First-principles data

Q: What does r²SCAN+rVV10 on rescaled r²SCAN geometries give for one S atom captured by the Si monovacancy in orthorhombic dinickel silicide (Ni₂Si) (space group Pnma, No. 62) (remark: not checked against measurements; the small cell strains the interstitial, raising its energy)?
A: The log10 of the vacancy concentration per host atom required to trap 50% of the S at 100 °C is -65.6, the log10 of the vacancy concentration per host atom required to trap 50% of the S at 400 °C is -36.6 and the log10 of the vacancy concentration per host atom required to trap 50% of the S at 800 °C is -23.1.

Q: What does RPBE on rescaled r²SCAN geometries give for S trapped at a vacancy of Au in AuAl2 (space group Fm-3m) (remark: not checked against measurements; the lowest interstitial has a host atom off its site, which may take a high barrier to reach; in the undisturbed crystal it would dissolve less, bind to vacancies more strongly and perhaps move faster)?
A: The log10 of the vacancy concentration per host atom required to trap 50% of the S at 100 °C is -38.2, the log10 of the vacancy concentration per host atom required to trap 50% of the S at 400 °C is -21.5 and the log10 of the vacancy concentration per host atom required to trap 50% of the S at 800 °C is -13.7.

Q: What does PBEsol on rescaled r²SCAN geometries give for S trapped at a vacancy of Ti in TiSi2 (space group Fddd) (remark: not checked against measurements; the lowest interstitial has a host atom off its site, which may take a high barrier to reach)?
A: The log10 of the vacancy concentration per host atom required to trap 50% of the S at 400 °C is -20.4 and the log10 of the vacancy concentration per host atom required to trap 50% of the S at 800 °C is -12.8.